Computed values

Q: What does r²SCAN shifted to the HSE06 gap give for PtCaO$_3$ in R$\bar{3}$?
A: The real part of the refractive index at 589 nm with the electric field perpendicular to c is 2.39 and the refractive index at 589 nm for light polarized along c is 2.19.

Q: What does r²SCAN+rVV10 shifted to the HSE06 gap give for C$_{15}$H$_{13}$F$_2$NO$_4$ in P$\bar{1}$?
A: The 589 nm refractive index along an indicatrix axis inclined at 23° to b is 1.57, the index of refraction at 589 nm along a principal axis tilted 31° from a is 1.85 and the refractive index at 589 nm nearly normal to the ab plane is 2.07.

Q: What does r²SCAN shifted to the HSE06 gap give for InTlO$_3$ in R$\bar{3}$?
A: The real part of the refractive index at 589 nm with the electric field perpendicular to c is 2.66 and the refractive index at 589 nm for light polarized along c is 2.52.

Q: What does r²SCAN+rVV10 shifted to the HSE06 gap give for C$_2$H$_6$KO$_6$P in P2$_1$/c?
A: The refractive index for 589 nm light polarised parallel to the b-axis is 1.52, the refractive index at 589 nm normal to the ab plane is 1.57 and the a-axis refractive index at 589 nm is 1.59.

Task: estimate the r²SCAN shifted to the HSE06 gap result for CdKRb$_2$H$_5$ in I4/mcm.
Answer: real part of the refractive index at 589 nm with the electric field perpendicular to c 1.74 and refractive index at 589 nm for light polarized along c 1.76

Task: estimate the r²SCAN+rVV10 shifted to the HSE06 gap result for Ba3OSeS in P2_1/m.
Answer: refractive index for 589 nm light polarised parallel to the b-axis 2.11, index of refraction at 589 nm along a principal axis tilted 39° from a 2.12 and refractive index at 589 nm at 50° to the c axis 2.19

Q: What does r²SCAN shifted to the HSE06 gap give for HgAu2F8 in P4/mcc?
A: The real part of the refractive index at 589 nm with the electric field perpendicular to c is 1.71 and the refractive index at 589 nm for light polarized along c is 1.82.

Task: estimate the r²SCAN+U shifted to the HSE06 gap result for WSb$_3$P$_6$O$_{24}$ in R3.
Answer: real part of the refractive index at 589 nm with the electric field perpendicular to c 1.73 and refractive index at 589 nm for light polarized along c 1.69